First-principles data

Q: What does TASK give for a (11-20) slab of AlMgB4 (P6/mmm) (6.1-Å-thick slab)?
A: The electronic DOS in a window of about ±0.2 eV centered on the Fermi energy is 0.273 states/eV per atom.

Task: estimate the r2SCAN+D3(BJ)-ATM result for a (001) slab of CdK2GeSe4 (I-42m) (16.9-Å-thick slab).
Answer: ionisation energy 5.59 eV

Q: What does r2SCAN give for a (0001) slab of hcp Co (P6_3/mmc) (13.9-Å-thick slab)?
A: The electronic DOS in a window of about ±0.2 eV centered on the Fermi energy is 0.722 states/eV per atom, the spin polarisation of the electronic states near the Fermi level is -65.18 %, the largest single-site spin moment (m_max) is 1.958 μB and the element-resolved orbital moment for the most magnetic element is 0.083 μB.

Q: What does rev-vdW-DF2 give for a freestanding sheet of MoTe2?
A: The E_vac − E_CBM is 3.93 eV.

Q: What does r2SCAN give for a (100) slab of UBC (Cmcm) (9.0-Å-thick slab)?
A: The electronic DOS in a window of about ±0.2 eV centered on the Fermi energy is 1.086 states/eV per atom.

Q: What does PET-OMat-S (machine-learned potential) give for a substitutional Ti impurity at the Zr site (site 3 of 4) in Zr4HfC2N3 (I4mm) (1 of 20 replaced)?
A: The ΔE_sub is 0.31 eV.

Task: estimate the BEEF-vdW result for Sn4In4Ru3Mn (P4) (remark: doubtful: it includes the strain energy of another functional's geometry).
Answer: mixing enthalpy with respect to P4/mbm RuInSn and P4/mbm MnInSn -1.920 meV/atom

Task: estimate the PBEsol result for PtIrZr2Si2 (Pmn2_1) (remark: without LO-TO splitting).
Answer: highest-frequency Γ mode without LO–TO splitting 392 cm⁻¹

Task: estimate the r2SCAN result for the (110) surface of TiVCrMn (P4mm) (4.1 Å film) (remark: doubtful: the cells may be in different spin or electronic states, so their differences needn't come from the stated change).
Answer: electronic DOS in a window of about ±0.2 eV centered on the Fermi energy 1.272 states/eV per atom

Task: estimate the PBEsol result for Cl substituting for F in SrY2F8 (P4/mmm) (1 in 24).
Answer: calculated largest E_g near the Fermi energy 5.987 eV and calculated HOMO-LUMO gap 5.987 eV

Task: estimate the DD-RSH-CAM result for a substitutional P impurity at the S site (site 2 of 2) in KHS (Pmc2_1) (1 of 8 replaced) (remark: doubtful: differences from other cells or methods may come from unequal k-meshes, smearings or other settings).
Answer: largest single-site spin moment (m_max) 0.365 μB

Task: estimate the MVS result for a (001) slab of V3Ti (Cmcm) (4.2-Å-thick slab).
Answer: electronic DOS in a window of about ±0.2 eV centered on the Fermi energy 0.956 states/eV per atom

Q: What does HSE06 give for neutral interstitial Ag in Zn4Ag3MgBa2 (P-4m2) (30-atom supercell, referenced to the pure elements) (remark: doubtful: it includes the strain energy of another functional's geometry)?
A: The defect formation enthalpy ΔH_f is 0.69 eV.

Q: What does vdW-DF2 give for Na5HCl2F2 (C2/m) (remark: doubtful: it includes the strain energy of another functional's geometry)?
A: The mixing enthalpy with respect to C2/m Na5HF4 and C2/m Na5HCl4 is 54.04 meV/atom.

Task: estimate the HSE06 result for Ca4PbTe5 (I4/mmm).
Answer: cell volume per atom 33.0 Å^3/atom

Task: estimate the PBEsol result for the (11-20) surface of CoPt2Ni2 (R3m) (9.2 Å film).
Answer: electronic DOS in a window of about ±0.2 eV centered on the Fermi energy 1.468 states/eV per atom, spin polarisation of the electronic states near the Fermi level -56.04 % and largest single-site spin moment (m_max) 2.034 μB